Calculated properties

| Compound | Space group | Case | Method | Remark | Result |
|---|---|---|---|---|---|
| GaAl3Cd2S8 | #5 | (010) biaxial strain, ε = +4.5% | r2SCAN | doubtful | directional harmonic mean hole mass ⟨1/m_h*⟩⁻¹ 0.900 m_0 |
| tetragonal calcium chloride | - | at p = 6 GPa | PBEsol | - | directional harmonic mean hole mass ⟨1/m_h*⟩⁻¹ 1.804 m_0 |
| beta-silicon nitride | - | (0001) biaxial strain, ε = -0.5% | PBEsol | - | directional harmonic mean hole mass ⟨1/m_h*⟩⁻¹ 0.997 m_0; total energy per atom referenced to zero strain 0.957 meV per atom; mean in-plane stress (negative in compression) -2.794 GPa |
| MgCd2S3 | #156 | (0001) biaxial strain, ε = +1.2% | WC | - | directional harmonic mean hole mass ⟨1/m_h*⟩⁻¹ 0.392 m_0 |